Calculated properties

Crystal  Space group  Case  Functional  Result
C  Fd-3m  substitutional zinc dopant (Zn_{C})  HSE  nearest-neighbour Zn–C distance, charge state +1 1.82 Å; Δr(Zn) from the lattice site, q = +1 0.00 Å; nearest-neighbour Zn–C distance, charge state 0 1.78 Å; Δr(Zn) from the lattice site, q = 0 0.05 Å; nearest-neighbour Zn–C distance, charge state -1 1.78 Å; Δr(Zn) from the lattice site, q = -1 0.04 Å
4H-SiC  -  zinc substituting for carbon (Zn_{C}), Wyckoff 2b site, 4-fold coordinated by Si, mean neighbour distance 1.88 Å  r²SCAN  nearest-neighbour Zn–C distance, charge state +4 2.14 Å; Δr(Zn) from the lattice site, q = +4 1.30 Å; nearest-neighbour Zn–Si distance, charge state -1 2.10 Å; Δr(Zn) from the lattice site, q = -1 0.05 Å; nearest-neighbour Zn–Si distance, charge state -2 2.08 Å; Δr(Zn) from the lattice site, q = -2 0.01 Å